DFT results

According to DFT-r2SCAN, the (100) surface of LaCu3Ru4O12 (space group Im-3) (ending in LaCu3O4 over 2 O and, on the other side, ending in 2 O over 2 O and 4 Ru) has an average surface energy of 1.44 J m-2 and an average tensile surface stress (τ11 + τ22)/2 of 0.5 N/m.